Within mBEEF, a (112̄0)-oriented surface of CsICl₆ (No. 166) (20.0 Å thin film) is found to have a VBM depth below vacuum of 7.8 eV.
Within r2SCAN, the (110) surface of TiTe4 (P4/mcc) (9.1 Å film) is found to have a VBM depth below vacuum of 4.8 eV.
Within HSE06+D3(BJ), a two-dimensional structure of ZnIn₂S₄ (No. 160) (1 ML) (remark: doubtful) is found to have a VBM depth below vacuum of 4.1 eV.
Within r2SCAN, a (112̄0)-oriented surface of CaZnSbH (No. 166) (10.8 Å thin film) is found to have a VBM depth below vacuum of 4.4 eV.
A (100)-oriented surface of Na₄GaI₅ (No. 12) (13.1 Å thin film) was studied in SCAN, where its VBM depth below vacuum equals 5.3 eV.
Within HSE06, the (001) surface of BaSnS3 (Pnma) (7.3 Å film) is found to have a VBM depth below vacuum of 5.2 eV.
Within HLE16, a (112̄0)-oriented surface of MgHg₂ZnTe₄ (No. 160) (4.5 Å thin film) is found to have a VBM depth below vacuum of 6.7 eV.
The (001) surface of Cd2SiO4 (Fddd) (8.9 Å film) was studied in MS-B86bl, where its VBM depth below vacuum equals 6.5 eV.
A (112̄0)-oriented surface of NaTl₂CrCl₆ (No. 164) (6.9 Å thin film) was studied in HISS, where its VBM depth below vacuum equals 8.1 eV.
Within vdW-DF-cx, a (010)-oriented surface of β-SrHN (5.8 Å thin film) is found to have a VBM depth below vacuum of 2.9 eV.
A (001)-oriented surface of La₂WN₄ (No. 70) (9.8 Å thin film) was studied in HSE06, where its VBM depth below vacuum equals 5.5 eV.
Within PBEsol, the (100) surface of CsZnInP2 (C2/m) (13.3 Å film) is found to have a VBM depth below vacuum of 3.6 eV.